First-principles data

[OFR2] Ni2Co (P-3m1): cell volume per atom = 10.4 Å3/atom
[r2SCAN] CoTbGe2 (Cmcm): cell volume per atom = 17.5 Å3/atom
[r2SCAN+U] CaFe2O4 (Cmcm): cell volume per atom = 10.7 Å3/atom
[r2SCAN+rVV10] GaCsF3 (Fm-3m): cell volume per atom = 17.5 Å3/atom